{"formula": "CaCo₂Ga₉", "sg": "P6/mmm, No. 191", "xc": "DFT-r2SCAN", "reflectance (450 nm) [%]": 58, "reflectance (550 nm) [%]": 61, "reflectance (633 nm) [%]": 60, "reflectance (650 nm) [%]": 60}
{"formula": "Na₂LiUO₄", "sg": "I4/mmm, No. 139", "xc": "r2SCAN+U", "net magnetic moment [μB/atom]": 0.00}
{"formula": "LaZrTaIr₂", "sg": "I4̄m2, No. 119", "xc": "DFT-r2SCAN", "plasma frequency [eV]": 4.05, "rms Fermi velocity [×10⁵ m/s]": 5.05, "resistivity times mean free path [×10⁻¹⁶ Ω m²]": 15.5, "lowest plasma frequency [eV]": 2.86, "highest plasma frequency [eV]": 4.53, "resistivity times mean free path along best axis [×10⁻¹⁶ Ω m²]": 12.6}
{"formula": "HfNbIr₂", "sg": "P4/mmm, No. 123", "xc": "DFT-r2SCAN", "remark": "metallic, and in good metals electrons carry most of the heat", "bulk over shear modulus": 2.85, "longitudinal sound speed [km/s]": 4.69, "transverse sound speed [km/s]": 2.30, "mean sound speed [km/s]": 2.58, "Debye temperature [K]": 301, "minimum lattice thermal conductivity [W/(m K)]": 0.80}
{"formula": "C₃H₁₂BiCl₃N₆S₃", "sg": "Cc, No. 9", "xc": "r2SCAN with spin–orbit coupling", "valence spin splitting [meV]": 2, "conduction spin splitting [meV]": 43}
{"formula": "EuCrPoO₆", "sg": "P3̄1c, No. 163", "xc": "DFT-r2SCAN", "states at the Fermi level [per eV per atom]": 0.29}
{"formula": "La₅Si₃N₉", "sg": "Cmce, No. 64", "xc": "DFT-r2SCAN", "electrons per atom (filled shells, N 2p)": 4.2, "band centre from the valence band top (filled shells, N 2p) [eV]": -2.23}
{"formula": "C₁₂H₈N₄O", "sg": "Fdd2, No. 43", "xc": "r2SCAN+rVV10", "elastic constant (C44) [GPa]": 4.6, "elastic constant (C55) [GPa]": 1.8, "elastic constant (C66) [GPa]": 4.2}